DFT results

## TiN(111) with NH adsorbed at full coverage in the would-be N positions of the next layer, tricarbonyl(2,3-dimethylbutadiene)ruthenium adsorbed, 0.93 nm² of surface per supercell
RPBE//r²SCAN+rVV10 results
remark: not checked against measurements
molecular adsorption energy (negative if bound): 0.35 eV

## bare W(110), MoOF4 adsorbed on a full inhibitor layer of butanethiol (bound by BuSH → C4H9S* + ½ H2; 6.1 per nm²), less one molecule per cell,, 1.48 nm² cell
optB88-vdW//r²SCAN+rVV10 results
remark: not checked against measurements; it binds more strongly between the inhibitors; the adsorbed precursor is ionized, so this holds only at about one per cell; the reference layer relaxed to a lower form
molecular adsorption energy (negative if bound): -1.67 eV

## bare (0001) face of ruthenium, RuO4 adsorbed on a full inhibitor layer of butanoic acid (bound by nPrCOOH → C4H7O2* + ½ H2; 6.3 per nm²), less one molecule per cell,, 1.57 nm² of surface per supercell
r²SCAN+rVV10 results
remark: not checked against measurements; it binds more strongly between the inhibitors; the adsorbed precursor is ionized, so this holds only at about one per cell
molecular adsorption energy (negative if bound): -1.02 eV

## amorphous HfO2 with 6.7 OH per nm², tetrakis(dimethylamido)hafnium adsorbed on a full inhibitor layer of imidazole (bound by imidazole + OH* → C3H3N2* + H2O; 3.3 per nm²), less one molecule per cell,, 1.19 nm² cell
optB88-vdW//r²SCAN+rVV10 results
remark: not checked against measurements; a better pose may have been missed; one patch of a glass that a learned potential made
molecular adsorption energy (negative if bound): -1.53 eV